{"compound": "dissociation of adsorbed CH3C(CH2)O into adsorbed CH2C(CH2)O and H on Ru(10-15)", "method": "rev-vdW-DF2", "remark": "not checked against measurements", "energy of reaction with all species adsorbed separately [eV]": -0.34}
{"compound": "bare (110) face of molybdenum", "system": "MoCl5 adsorbed on a full inhibitor layer of trichloro(propyl)silane (bound by Si(nPr)Cl3 → SiC3H7* + 3 Cl*; 2.0 per nm²), less one molecule per cell,, 1.54 nm² of surface per supercell", "method": "transition-state theory on optB88-vdW//r2SCAN+rVV10", "remark": "not checked against measurements; the inhibitors move aside, over an unknown barrier; the reference layer relaxed to a lower form; with estimated vibrations", "E_a(molecular desorption, 400 °C) in the Arrhenius rate law [eV]": 4.68, "250 °C rate constant for desorption as the intact molecule, as log10(k/s⁻¹)": -27.1, "400 °C rate constant for desorption as the intact molecule, as log10(k/s⁻¹)": -17.0, "550 °C rate constant for desorption as the intact molecule, as log10(k/s⁻¹)": -10.6}
{"compound": "amorphous 1:1:4 indium-gallium-zinc oxide", "system": "Ga atom (bonded to 5 O; 3.39 Å from the defect) at an O vacancy (charge 0; the missing O was bonded to 1 Ga and 3 Zn; nearest metals Zn at 1.5 Å, Ga at 1.6 Å, Zn at 2.2 Å, Zn at 2.6 Å and Zn at 2.8 Å)", "method": "LAK on r2SCAN geometries", "remark": "such values missed their lab check; a learned potential made the glass; includes a lasting rearrangement of the glass", "C_Q(⁷¹Ga) [MHz]": -19.6}
{"compound": "polar orthorhombic (Pca2_1) ZrO2, La on 6.25% of cation sites, Ce on 3.12% of cation sites, compensating O vacancies on 1.56% of O sites", "system": "cell relaxed to zero stress, single Zr29La2CeO63 SQS, all units switched together through Pbcm, oxygen penetrating the cation planes", "method": "PBEsol", "remark": "not checked against measurements", "ferroelectric switching energy barrier [meV per formula unit]": 123.6, "energy of the switched state relative to the initial state, with the dopant sites unchanged [meV per formula unit]": -0.9, "P_sp (half the switching charge along c) [μC cm⁻²]": 68.7}
{"compound": "low-density a-InGaZnO4 (ρ = 5.24 g/cm³)", "system": "Ga atom (bonded to 4 O; 3.12 Å from the defect) at interstitial H (charge -1; as a hydroxyl; nearest metals In at 2.6 Å, Zn at 2.6 Å, Ga at 3.0 Å, Ga at 3.0 Å and Ga at 3.1 Å)", "method": "HSE06 on r2SCAN geometries", "remark": "such values missed their lab check; a learned potential made the glass; metals trap two of the electrons, and in HSE06 such forms are almost never as stable as charge +1", "C_Q(⁷¹Ga) [MHz]": 25.6}
{"compound": "monolayer MoS2 capped with amorphous SiO2", "system": "O atom (bonded to 2 Si at 1.63 to 1.64 Å with an angle of 118°; 1.8 Å into the amorphous SiO2 from the interface) in a stack", "method": "HSE06 ΔSCF on HSE06+D3(BJ) geometries", "remark": "atoms' shifts narrowly missed their lab check; one small model of the interface", "ΔE_B(O 1s) referenced to the average line position inside the a-SiO2 layer [eV]": -0.31}
{"compound": "Si(100) (2×1) reconstructed surface with every dimer atom capped by one H", "system": "reaction Si-H* + Ru(EtCp)(dmpd) → Si-Ru(dmpd)* + EtCpH (with further changes of bonds; Ru(EtCp)(dmpd) = (2,4-dimethylpentadienyl)(ethylcyclopentadienyl)ruthenium), 1.18 nm² of surface per supercell", "method": "optB88-vdW//r2SCAN+rVV10", "remark": "not checked against measurements", "E(adsorbed products) − E(separated reactants) [eV]": 0.03}
{"compound": "substitutional nitrogen impurity (N_O) in amorphous In-Ga-Zn-O of composition In:Ga:Zn = 2:1:1", "system": "O site with d(O–Ga) = 1.87 Å and d(O–In) = 2.10, 2.25 Å in the defect-free cell, ε_F at CBM, μ = ½E(N2) and ½E(O2)", "method": "HISS", "remark": "a learned potential made the glass; not checked against measurements, and a related check on crystals missed; one site in one model", "energy required to form the defect in charge state +1 [eV]": 5.56, "energy required to form the defect in charge state -1 [eV]": 3.64}
{"compound": "HfCl4 adsorbed on bare Pt(111)", "system": "coverage 0.94 per nm², intact", "method": "RPA@PBEsol//r2SCAN+rVV10", "remark": "not checked against measurements", "adsorbate binding energy E_b (more negative = stronger binding) [eV]": -1.71}
{"compound": "niobium-doped 2H-MoSe2 (P63/mmc) at a doping level of 6.7×10²⁰ atoms/cm³ (4.17% Mo-site substitution)", "system": "layered bulk, periodic dopants (q = 0), undoped r2SCAN+rVV10 cell, w/o SOC", "method": "r2SCAN on r2SCAN+rVV10 geometries", "remark": "the same calculation in HSE06 missed its lab check", "rigid-band optical mass of the undoped host at the same hole density [m_0]": 1.00, "unscreened plasma frequency ħω_p (rigid-band model of the undoped host, same hole density) [eV]": 0.963}
{"compound": "HfF4(100) plus one HfF4 unit", "system": "reaction HfBr2* + F* + SiBr4(g) → HfBr3* + SiFBr3(g) at the added Hf atom (originally bonded to 6 F), periodic surface cell, 1.52 nm² in area", "method": "HSE06-D3(BJ)//r2SCAN+rVV10", "remark": "not checked against measurements", "ΔE_uptake of the ligand [eV]": -0.25}
{"compound": "bare C54-TiSi2(001)", "system": "C atom (in C3H9Si; bonded to 3 H and Si; one of 2 alike) of reacted SiMe3Cl (split into C3H9Si (on Si and Ti) and Cl (on Ti)), coverage 0.64 per nm²", "method": "PBEsol ΔSCF on r2SCAN+rVV10 geometries", "remark": "its lab check passed, but had no case like this; the thin slab distorts; the surface is metastable, as it has a lower form; other products may be lower", "C 1s core-level binding energy relative to E_F (calibrated against one experimental peak) [eV]": 284.40}
{"compound": "gaseous IrFCl2⁺", "system": "doublet, cation of: dichlorofluoroiridium", "method": "r2SCAN-D4//ωB97X-D3(BJ)", "remark": "a ground state's spin is unsure", "quartet–doublet electronic energy gap (E_Q − E_D) [eV]": -0.03}
{"compound": "the aqueous half-reaction [SnF(OH)4(H2O)]⁻ + 2 H⁺ + 2 e⁻ ⇌ [SnF(OH)2]⁻ + 3 H2O", "method": "LC-ωPBE-D3(BJ)/SMD//B3LYP-D4 with no outer waters", "remark": "the same calculation in ωB97M-V/SMD missed its lab check; the method's mean absolute error on like measurements is 0.44 V", "E°_red (vs. SHE) [V]": 0.20}
{"compound": "heavily doped InAs (F-43m) with 3.12% substitution of In by Si ([Si] = 5.6×10²⁰ cm⁻³)", "system": "ordered doping with neutral centers, lattice parameters constrained to undoped r2SCAN+rVV10 values, excluding spin-orbit coupling", "method": "TASK on r2SCAN geometries", "remark": "not checked against measurements", "impurity potential seen by electrons 1.27 eV from E_C at a crystal momentum transfer of 0.90 Å⁻¹ (rms matrix element × V_cell) [eV Å³]": 210}
{"compound": "S at the Σ5 [001] symmetric tilt grain boundary with (210) boundary plane in fcc Ir", "system": "solute in place of Ir, solute density per area 6.05 nm⁻²", "method": "PBEsol + Landauer transport", "remark": "the same calculation in r2SCAN missed its lab check on pure metals' clean boundaries; may not be converged", "segregation-induced change in GB specific resistance [fΩ m²]": 0.418, "ASR (area-specific resistance) [fΩ m²]": 0.866, "average reflection probability R [%]": 64.2, "Landauer conductance divided by cross-sectional area [×10¹⁵ S/m²]": 0.7406}
{"compound": "isolated Mo adatom on Cu(111) whose top layer contains Ni at a fraction of 1/4", "method": "RPBE", "remark": "not checked against measurements; the added element's arrangement is assumed", "ΔE_hop, easy direction [eV]": 0.417}
{"compound": "a Si dangling bond (backed by three O) near the interface of SiO2 on Si(001) (model 2)", "system": "2.6 Å into the amorphous SiO2 from interface 1, total charge 0, reaction: Si• + H2 → Si-H + H", "method": "HSE06", "remark": "one path at one site in one model; the reactants have a lower arrangement; the products have a lower arrangement; this method missed its lab check", "reaction energy, ΔE [eV]": 0.15}
{"compound": "4H-carborundum", "system": "As_i diffusion, path: the lowest for long-range travel within one plane, charge +3", "method": "PBEsol", "remark": "not checked against measurements", "migration barrier E_m [eV]": 1.51, "ΔV_m (> 0 if the migration barrier rises under compression) [Å³]": -10.1, "dE_m/dε for in-plane biaxial strain, (001) plane (ε > 0 in tension) [meV/%]": 235, "min. dE_m/dε over orientations (uniaxial stress ∥ [100], tensile ε > 0) [meV/%]": 33, "highest change in migration barrier per unit tensile strain over all orientations, uniaxial stress along [100] [meV/%]": 164}
{"compound": "amorphous In-Ga oxide (In:Ga = 3:1)", "system": "In atom (bonded to 6 O; to 5 O without the defect; 2.79 Å from the defect) at interstitial H (charge +1; as a hydroxyl; nearest metals Ga at 2.3 Å, In at 2.6 Å, In at 2.8 Å, In at 3.0 Å and In at 3.0 Å)", "method": "HSE06 on r2SCAN geometries", "remark": "such values missed their lab check, which had only other elements; a learned potential made the glass", "¹¹⁵In nuclear quadrupole coupling constant (C_Q) [MHz]": -174}
{"compound": "c-C5H5(a) → c-[CCHCHCHCH](a) + H(a) on Al3Ti(110) (Al-terminated)", "method": "harmonic transition-state theory on RPBE//rev-vdW-DF2", "log10 of the rate constant of the forward reaction in s⁻¹ at 200 °C": 1.5, "log10 of the rate constant of the forward reaction in s⁻¹ at 300 °C": 3.4, "log10 of the rate constant of the forward reaction in s⁻¹ at 400 °C": 4.8, "log10 of the backward rate constant in site⁻¹ s⁻¹ at 300 °C and unit coverages": 8.7}
{"compound": "amorphous HfO2 surface with an OH density of 6.7 nm⁻²", "system": "reaction [C4H4N]* + HfCl4 → Cl* + [C4H4N]HfCl3 at a full inhibitor layer of pyrrole (bound by pyrrole + OH* → C4H4N* + H2O; 3.3 per nm²), less one molecule per cell,, 1.19 nm² of surface per supercell", "method": "HSE06-D3(BJ)//r2SCAN+rVV10", "remark": "not checked against measurements; one patch of a glass that a learned potential made; the separated products may be too high", "reaction energy including product desorption, relative to the separated reactants [eV]": -0.15}
{"compound": "two-atom system of uncharged Cs and Os in free space", "system": "lowest-lying state found, unrestricted orbitals", "method": "scalar-relativistic r2SCAN", "⟨S²⟩ at 2.6 Å": 3.79}
{"compound": "one potassium atom on free-standing graphene with a double vacancy whose 4 edge atoms are replaced by oxygen", "method": "RPBE on r2SCAN+rVV10 geometries", "remark": "the same calculation in r2SCAN+rVV10 missed its lab check", "E_sheet + E_free atom − E_sheet+atom at the most stable site [eV]": 1.22, "saddle-point energy for passing through, measured from the free-atom limit [eV]": 2.21, "energy at the global minimum site vs. adatom on the pristine sheet [eV]": -0.34, "ΔE_TS for passing through the sheet (ref. adatom on pristine sheet) [eV]": 3.09}
{"compound": "wurtzite GaN:Ge with 18.8% cation-site substitution and 6.25% of cation sites vacant for charge compensation", "system": "cell relaxed to zero stress, single Ga36Ge9N48 SQS, lowest-energy polarization inversion path found with no imposed uniformity, 48 f.u.", "method": "LDA", "remark": "not checked against measurements", "ferroelectric switching energy barrier [meV per formula unit]": 94.6}
{"compound": "Al5 Ni2 Zr1", "space_group": "I4/mmm", "method": "RPBE + Boltzmann transport", "remark": "the same calculation in r2SCAN missed its lab check", "ρ_a(295 K), phonon-limited [uOhm cm]": 12.3, "phonon-limited electrical resistivity along c at 295 K [uOhm cm]": 27.9, "orientationally averaged phonon-limited resistivity at 295 K [uOhm cm]": 15.2}
{"compound": "Ni single atom + V_S(top) + V_S(bottom), nearest pair, in free-standing 1T-ZrS2 monolayer", "method": "rev-vdW-DF2 on r2SCAN+rVV10 geometries", "remark": "not checked against measurements; the empty opening is metastable", "activation energy for penetration of the sheet from the site where it lands [eV]": 1.30}
{"compound": "silicon dangling bond back-bonded to three nitrogen atoms near the interface of Si3N4 on polar Al0.25Ga0.75N faces", "system": "5.1 Å inside the a-Si3N4 layer, measured from interface 2 with the N-face (000-1) of Al0.25Ga0.75N", "method": "r2SCAN", "remark": "one site in one model; the glass itself may hold the carrier; the same calculation in HSE06 missed its lab check", "0/-1 CTL relative to the Al0.25Ga0.75N VBM [eV]": 2.65}
{"compound": "Pd2Si", "space_group": "P-62m", "system": "interstitial F, under 1 bar of F2, if no compound forms", "method": "r2SCAN", "remark": "not checked against measurements; beyond the dilute limit, so only a formal value", "log10 of the fluorine solubility (atoms per host atom) at 100 °C": 13.0, "log10 of the fluorine solubility (atoms per host atom) at 400 °C": 5.3, "log10 of the fluorine solubility (atoms per host atom) at 800 °C": 1.8}
{"compound": "dissociation of adsorbed CH3NCH2 into adsorbed CH3NCH and an adsorbed H atom on Al-terminated γ-TiAl(110)", "method": "harmonic transition-state theory on r2SCAN+rVV10//rev-vdW-DF2", "remark": "the same calculation in rev-vdW-DF2 missed its lab check on barriers; the slab's lower magnetic state isn't used", "log10 of the rate constant of the forward reaction in s⁻¹ at 200 °C": 10.3, "log10 of the rate constant of the forward reaction in s⁻¹ at 300 °C": 10.8, "log10 of the rate constant of the forward reaction in s⁻¹ at 400 °C": 11.2, "log10 of the backward rate constant in site⁻¹ s⁻¹ at 300 °C and unit coverages": 5.6, "log10 of the reaction probability per gas-surface collision at 300 °C": 0.0}
{"compound": "zinc-blende boron monophosphide", "system": "substitutional molybdenum on the boron site (MoB)", "method": "r2SCAN", "remark": "the spin is unsure", "unpaired-spin count for q = +1": 2, "unpaired-spin count for q = 0": 1, "unpaired-spin count for q = -1": 0.0, "Mo site-projected magnetic moment inside the PAW augmentation sphere, defect charge +1 [Bohr magnetons]": 1.56, "Mo site-projected magnetic moment inside the PAW augmentation sphere, defect charge 0 [Bohr magnetons]": 0.77}
{"compound": "stepwise complex formation equilibrium [VF5(H2O)] + F⁻ ⇌ [VF6]⁻ + H2O in aqueous medium", "method": "DLPNO-CCSD(T)/CBS//B3LYP-D4 plus ωB97M-V/SMD solvation with no outer waters", "remark": "the same calculation in ωB97M-V/SMD missed its lab check; the method's mean absolute error on like measurements is 9.5 log units; a large T1 diagnostic", "log K for binding at 25 °C": 23.9}